With r2SCAN + Landauer transport, we obtain for the Σ37 (43-70)[0001] symmetric tilt grain boundary in hcp Ru (remark: this method missed its lab check; may depend on the cell's size; the boundary changed form in its last relaxation) a specific resistance of 0.303 fΩ m², a mean electron reflection probability of 30.9 % and a Landauer conductance per area of 1.020 ×10¹⁵ S/m².

With r2SCAN + Landauer transport, we obtain for the Σ59 (7-13)[11-2] symmetric tilt grain boundary in fcc Ag (remark: this method missed its lab check) a specific resistance of 0.157 fΩ m², a mean electron reflection probability of 12.2 % and a Landauer conductance per area of 0.7758 ×10¹⁵ S/m².

With PBEsol with spin–orbit coupling + Landauer transport, we obtain for the Ta-terminated rock-salt TaN(111) / MnP-type NiSi(010) junction (written bottom/top, 10:3 surface unit cells matched, mismatch strain up to 1.7%, each crystal twisted by 7° from the previous one (close-packed rows)) (remark: the same calculation in r2SCAN missed its lab check on sharp joins of pure metals; an idealized interface; may not be converged; a lower structure may exist) a specific resistance of 2.31 fΩ m², a mean electron reflection probability (incident from the lower TaN) of 81.9 %, a mean electron reflection probability (incident from the upper NiSi) of 48.8 % and a Landauer conductance per area of 0.2836 ×10¹⁵ S/m².

Calculations on the [1-210] symmetric tilt grain boundary with boundary plane (20-21) in hcp Zr with LAK + Landauer transport (remark: the same calculation in r2SCAN missed its lab check) yield a specific resistance of 1.70 fΩ m², a mean electron reflection probability of 44.6 % and a Landauer conductance per area of 0.2629 ×10¹⁵ S/m².

With LAK + Landauer transport, we obtain for the Σ11 (332)[1-10] symmetric tilt grain boundary in rock-salt TaC (remark: the same calculation in r2SCAN missed its lab check on pure metals' clean boundaries; a lower structure may exist) a specific resistance of 1.96 fΩ m², a mean electron reflection probability of 69.0 % and a Landauer conductance per area of 0.3526 ×10¹⁵ S/m².

With PBEsol + Landauer transport, we obtain for the Σ5 (430)/(100)[001] asymmetric tilt grain boundary in CsCl-type IrAl (remark: the same calculation in r2SCAN missed its lab check on pure metals' clean boundaries; may not be converged) a specific resistance of 7.03 fΩ m², a mean electron reflection probability (incident from the (430) grain) of 69.3 %, a mean electron reflection probability (incident from the (100) grain) of 70.9 % and a Landauer conductance per area of 0.09978 ×10¹⁵ S/m².

With LAK + Landauer transport, we obtain for the Σ11 (332)/[1-10] symmetrical tilt grain boundary in fcc gold (remark: the same calculation in r2SCAN missed its lab check) a specific resistance of 0.227 fΩ m², a mean electron reflection probability of 16.4 % and a Landauer conductance per area of 0.7202 ×10¹⁵ S/m².

With PBEsol + Landauer transport, we obtain for the Σ93 (825)[11-2] symmetric tilt grain boundary in fcc Cu (remark: the same calculation in r2SCAN missed its lab check) a specific resistance of 0.126 fΩ m², a mean electron reflection probability of 12.6 % and a Landauer conductance per area of 1.007 ×10¹⁵ S/m².